DFT results

transition-state theory with Eckart tunneling on ωB97M-V//ωB97X-D3(BJ) predicts that the gas-phase protolysis MoHCp(CO)3 + HCOOH → MoH(HCOO)(CO)3 + CpH (remark: this method missed its lab check on rates) has a log10(k$_{∞}$/cm³ molecule⁻¹ s⁻¹) at 100 °C of -39.6, a log10(k$_{∞}$/cm³ molecule⁻¹ s⁻¹) at 200 °C of -34.5, a log10(k$_{∞}$/cm³ molecule⁻¹ s⁻¹) at 300 °C of -31.1 and a log10(k$_{∞}$/cm³ molecule⁻¹ s⁻¹) at 400 °C of -28.6. transition-state theory with Eckart tunneling on PBE0-D3(BJ)//ωB97X-D3(BJ) gives the gas-phase reaction Si(CH3)2(N(CH3)2)2 + SiCl(OSiH3)3 → SiCl(CH3)2(N(CH3)2) + Si(OSiH3)3(N(CH3)2) (second reactant: a molecular model of a chloride; surface modeled: silica) (remark: not checked against measurements; part of the path wasn't followed, so the barrier may be higher) a log10(k$_{∞}$/cm³ molecule⁻¹ s⁻¹) at 100 °C of -31.7, a log10(k$_{∞}$/cm³ molecule⁻¹ s⁻¹) at 200 °C of -28.7, a log10(k$_{∞}$/cm³ molecule⁻¹ s⁻¹) at 300 °C of -26.8 and a log10(k$_{∞}$/cm³ molecule⁻¹ s⁻¹) at 400 °C of -25.3.